Computed values

## CsNaOsO4 (cesium sodium osmium oxide) (space group #82), (100) biaxial strain, ε_∥ = -1.5%, ε_⊥ = 0
r²SCAN results
static dielectric constant: 4

## Rb2AuH5 (space group I4mm), on the lattice of Cs2AuH5
GGA-PBEsol results
static dielectric constant: 8

## Hg3GeO4 (space group #1)
r2SCAN+D3(BJ) results
static dielectric constant: 10

## LiBS2 (space group I-42d)
GGA-PBEsol results
static dielectric constant: 8